Calculated properties

Crystal, Space group, System, Method, Remark, Result
tetragonal CaO₄W, "I4₁/a, No. 88", "(101) surface, 14.2 Å film", DFT-PBEsol, -, electron affinity (EA) 2.00 eV
trigonal CdSe₂Te₂Zn₃, "P3m1, No. 156", "point defect Al_Cd, 1 in 4", WC, doubtful: it includes the strain energy of another functional's geometry, substitution energy E_sub 0.19 eV